Simulation summary

| Crystal | System | Method | Remark | Result |
|---|---|---|---|---|
| a-InZnO (In:Zn = 1:3) | Zn atom (bonded to 4 O; 3.95 Å from the defect) at an O vacancy holding one H (charge +1; as H on metal; the missing O was bonded to 3 In and 1 Zn; nearest metals In at 2.0 Å, In at 2.3 Å, Zn at 2.6 Å, In at 2.7 Å and In at 3.6 Å) | HSE06 on r2SCAN geometries | such values missed their lab check; a learned potential made the glass | quadrupole coupling C_Q of ⁶⁷Zn 26.8 MHz |
| an N vacancy near the interface of h-BN on monolayer WSe2 | 1.9 Å into the h-BN from interface 1, at a site bonded to 3 B, Fermi level at the VBM of monolayer WSe2, against N2 molecules | r2SCAN+rVV10 | one site in one model; includes a wider rearrangement of the stack; not converged with the cell's size; not checked against measurements | formation energy (charge +1) 6.43 eV; formation energy (charge 0) 7.87 eV |
| the transition state of the gas-phase ligand exchange Ru(MeCp)2 + Al(CH3)3 → Ru(MeCp)(CH3) + Al(MeCp)(CH3)2 | singlet path, step 1 of 2 | ωB97X-D3(BJ) | - | magnitude of the imaginary frequency 135 cm-1; total Hirshfeld charge on the first reactant's atoms 0.27 e |
| Cl-terminated Si$_{0.5}$Ge$_{0.5}$(100)-(2×1) (one Cl per dimer atom) | C atom (in C2H6Al; bonded to 3 H and Al; one of 2 alike) of reacted AlMe3 (split into C2H6AlCl (with Cl from the slab, on Cl) and CH3 (on Si)), θ = 0.82 nm⁻² | HSE06 ΔSCF on r2SCAN+rVV10 geometries | not checked against measurements; one random arrangement of the alloy; other products may be lower | core-level C 1s binding-energy shift (relative to C bonded to 3 H and Al in gaseous AlMe3) -0.96 eV |
| beta-Si$_3$N$_4$ | O–H defect pair (O$_{\mathrm{N}}$–H$_{\mathrm{i}}$), on N bonded to 3 Si at 1.73 Å on average, magnetization 1 μB per cell at charge -1 and 0 μB per cell at charge -2, not the lowest-energy form at charge -2 | DD-r2SCAN | one charge is never the lowest (negative U); a lower electronic state was found; the pair isn't bound at some charges; such values missed their lab check | emission width at 0 K (hole capture at charge -2) 0.83 eV |
| the gas-phase oxidative addition Rh(C2H4)Cp + HF → RhH(C2H4)CpF | - | r2SCAN-D4//ωB97X-D3(BJ) | the same calculation in ωB97M-V missed its lab check on transition metals' reaction enthalpies | reaction enthalpy at 298 K -80.3 kJ/mol |
| rock-salt GaN co-doped with 8.33 at.% Be and 8.33 at.% Hf (cation basis) | no applied stress, one SQS realization with cell contents Ga$_{40}$Be$_4$Hf$_4$N$_{48}$ | r²SCAN | the same calculation in r2SCAN+rVV10 missed its lab check | energy relative to the wurtzite phase 751.7 meV per formula unit |
| volume diffusion of gallium in ruthenium | - | RPBE | the same calculation in r2SCAN missed its lab check | energy of the substitutional Ga above the most stable state of Ga there 0.00 eV; energy of the pair of substitutional Ga and a vacancy on Ru sites above the most stable state of Ga there 2.34 eV |